{"compound": "Sc2BiTe", "space_group": "R-3m", "system": "(11-20) surface, 6.2 Å film", "method": "PET-MAD-S 1.6 (machine-learned potential)", "surface energy σ [J m⁻²]": 0.92}
{"compound": "tetragonal Au-Hf compound AuHf(001) slab", "space_group": "P4/nmm, #129", "system": "film thickness 18.8 Å", "method": "rMS-RPBEl", "remark": "doubtful: it includes the strain energy of another functional's geometry", "surface energy σ [J m⁻²]": 2.35}
{"compound": "trigonal Ru-Co-Al compound Ru2CoAl3(11-20) slab", "space_group": "P-3m1, #164", "system": "film thickness 10.4 Å", "method": "HSE06", "remark": "doubtful: it includes the strain energy of another functional's geometry", "surface energy σ [J m⁻²]": 1.97}
{"compound": "tetragonal Ta-Ru-Al compound Ta2Ru3Al(101) slab", "space_group": "P4/mmm, #123", "system": "film thickness 11.8 Å", "method": "r2SCAN+rVV10", "surface energy σ [J m⁻²]": 3.38}
{"compound": "tetragonal lanthanum cobalt palladium phosphide (LaCoPdP2)", "space_group": "P4/nmm, #129", "system": "(110) surface, film thickness 4.1 Å", "method": "LDA", "remark": "doubtful: it includes the strain energy of another functional's geometry", "surface energy σ [J m⁻²]": 1.42}
{"compound": "tetragonal La5Se4S(100) slab", "space_group": "I4/mmm, #139", "system": "film thickness 8.5 Å", "method": "HSE06", "remark": "doubtful: it includes the strain energy of another functional's geometry", "surface energy σ [J m⁻²]": 0.92}
{"compound": "orthorhombic W-Mo compound W3Mo2(010) slab", "space_group": "Fmmm, #69", "system": "film thickness 4.5 Å", "method": "EAM (force field)", "surface energy σ [J m⁻²]": 2.40}
{"compound": "orthorhombic GaAl2PAs2(100) slab", "space_group": "Immm, #71", "system": "film thickness 5.4 Å", "method": "LDA", "remark": "doubtful: it includes the strain energy of another functional's geometry", "surface energy σ [J m⁻²]": 1.06}
{"compound": "orthorhombic Si3C(001) slab", "space_group": "Cmcm, #63", "system": "film thickness 10.0 Å", "method": "rev-vdW-DF2", "remark": "doubtful: it includes the strain energy of another functional's geometry", "surface energy σ [J m⁻²]": 1.67}
{"compound": "monoclinic Ca-Mg-Cu compound CaMg2Cu2(010) slab", "space_group": "C2/m, #12", "system": "film thickness 8.1 Å", "method": "SevenNet-l3i5 (machine-learned potential)", "surface energy σ [J m⁻²]": 0.65}
{"compound": "MnSnSb2O8", "space_group": "Cmmm", "system": "(010) surface, 6.8 Å film", "method": "HSE06", "remark": "not the ground state; doubtful: it includes the strain energy of another functional's geometry", "surface energy σ [J m⁻²]": 0.46}
{"compound": "ZnSnPSb", "space_group": "Cc", "system": "(010) surface, 4.2 Å film", "method": "r2SCAN", "surface energy σ [J m⁻²]": 0.52}
{"compound": "β-RbCrCl3(100) slab", "space_group": "C2/m, #12", "system": "film thickness 6.0 Å", "method": "HSE06", "remark": "not the ground state", "surface energy σ [J m⁻²]": 0.11}
{"compound": "monoclinic palladium gold antimonide (Pd6AuSb2)", "space_group": "C2/m, #12", "system": "(010) surface, film thickness 6.2 Å", "method": "PET-OMat-S (machine-learned potential)", "surface energy σ [J m⁻²]": 1.03}
{"compound": "tetragonal Ba-Sr-Mg-Bi compound BaSrMg2Bi4(100) slab", "space_group": "I4mm, #107", "system": "film thickness 6.9 Å", "method": "MACE-MPA-0 (machine-learned potential)", "surface energy σ [J m⁻²]": 0.53}
{"compound": "RuAl2", "space_group": "I4/mmm", "system": "(001) surface, 8.4 Å film", "method": "revTPSS", "surface energy σ [J m⁻²]": 1.94}